Computed values

orthorhombic Zr3CN2 (Immm) was studied in DFT-HSE06, where its theoretical bandgap energy equals 0.00 eV.
CaBi2ZrO6 (R3) was studied in r2SCAN+D3(BJ), where its frequency of the lowest Γ-point optical mode (negative values denote imaginary frequencies) equals 75.18 cm⁻¹, its mean high-frequency relative permittivity equals 5.163, its long-wavelength refractive index n_∞ averaged over polarisation directions equals 2.272 and its refractive index difference n_e − n_o equals -0.070.